| compound | space group | functional | incompressibility [GPa] |
|---|---|---|---|
| Fe3GaSi2 | P2_12_12_1 | r2SCAN | 173 |
| pyrochlore yttrium hafnate | Fd-3m | r2SCAN | 182 |
| ZrCu4Ag | F-43m | r²SCAN+rVV10 | 158 |
| La3Mg3Ru2 | C2/m | r2SCAN | 45 |